Calculations on Mn3Pd2Ga (C2/m) with DFT-r2SCAN yield a modulus of rigidity (G) of 31 GPa and a modulus of elasticity in tension of 85 GPa.
Calculations on Ba<sub>2</sub>ZnMoO<sub>6</sub> (Pmc2<sub>1</sub>) with DFT-r2SCAN yield a volumetric mass density of 5.49 g cm⁻³, a signed distance to the hull of all other phases (positive above) of 193 meV/atom and a crystal binding energy relative to isolated atoms of 5.22 eV per atom.
With DFT-r2SCAN, we obtain for ordered W<sub>0.5</sub>Mo<sub>0.5</sub>Te<sub>2</sub> (P-6m2) a theoretical band gap of 0.93 eV.
Calculations on PbCu2O4 (I41/a) with DFT-r2SCAN yield a spin polarisation of the current along its most favourable direction of 0.00 %, a largest altermagnetic splitting between spin-up and spin-down bands of 0.00 eV, an average AM spin splitting of 0.000 eV and an E(lowest non-altermagnetic order) − E(lowest altermagnetic order) of -7.5 meV per magnetic atom.
With r²SCAN+rVV10, we obtain for CsNdTe<sub>4</sub> (P4/nbm) a volume per atom of 38.2 Å³/atom.
With DFT-r2SCAN, we obtain for La<sub>6</sub>O<sub>8</sub>(O<sub>2</sub>) (C2/m) a volumetric mass density of 6.48 g cm⁻³, a signed distance to the hull of all other phases (positive above) of 22 meV/atom and a crystal binding energy relative to isolated atoms of 6.71 eV per atom.
Calculations on FeSc2Al2O6N (P63mc) with r²SCAN+U yield an enthalpy of formation of -2.99 eV per atom.
With DFT-r2SCAN, we obtain for Pb<sub>2</sub>PoS (R-3m) a modulus of rigidity (G) of 20 GPa and a modulus of elasticity in tension of 52 GPa.